Computed values

Within r2SCAN on HSE06 geometries, a complex of carbon at the oxygen position and tin at the hafnium position in monoclinic HfO₂ in P2₁/c (+1 charge state, spin-1/2, at the O site with 3 Hf neighbors at an average distance of 2.08 Å, near-C1 symmetry) (remark: this charge is never the stable one) is found to have an integrated spin density summed over all C sites of 0.68 electrons, an integrated spin density summed over all Hf sites of 0.10 electrons, an integrated spin density summed over all O sites of 0.22 electrons and an integrated spin density summed over all Sn sites of -0.01 electrons.

Within PBEsol ΔSCF on r2SCAN+rVV10 geometries, a Ru atom (in C7H9O3Ru; bonded to 3 C, and to 2 O of the surface) of the adsorbed product of the step O-Ru(EtCp)* + O3 → O-Ru(EtCpO3)* (earlier: Ru(EtCp)(dmpd) binds at O-H and loses dmpd as Hdmpd; dmpd = 2,4-dimethylpentadienyl) on α-cristobalite SiO₂(101) surface with 4.9 single silanol groups per nm² (coverage 0.61 × 10¹⁴ cm⁻²) (remark: not checked against measurements; the product may have lower forms; about the mean of a spin-split line; less sure for a transition metal in a compound) is found to have a core-level Ru 3d5/2 binding-energy shift (relative to Ru bonded to 10 C in gaseous Ru(EtCp)(dmpd)) of 0.83 eV.